Q: What does r2SCAN meta-GGA give for the Co2 In1 Zr2(211) surface [No. 127]?
A: The surface energy γ is 1.88 J/m².

Task: estimate the r2SCAN meta-GGA result for the (010) surface of RbLiZn3O4 [Cm].
Answer: surface energy γ 0.94 J/m²

Q: What does r2SCAN meta-GGA give for the Ru1 Zn4 Zr1(041) surface [No. 63] (remark: perhaps lowered by a distortion)?
A: The surface energy γ is 1.13 J/m².

Task: estimate the r2SCAN meta-GGA result for the Lu2 Mn1 Sn2(001) surface [No. 12].
Answer: surface energy γ 0.96 J/m²

Q: What does r2SCAN+rVV10 give for the C6H14N4(001) surface [No. 15]?
A: The surface energy γ is 0.20 J/m².

Q: What does r2SCAN meta-GGA give for the O1 Ti3 Zn2(111) surface [No. 213]?
A: The surface energy γ is 1.98 J/m².

Q: What does r2SCAN meta-GGA give for the wurtzite lithium bromide(20-21) surface?
A: The surface energy γ is 0.28 J/m².

Task: estimate the r2SCAN+rVV10 result for the As2 S2 Te1(20-1) surface [No. 12].
Answer: surface energy γ 0.31 J/m²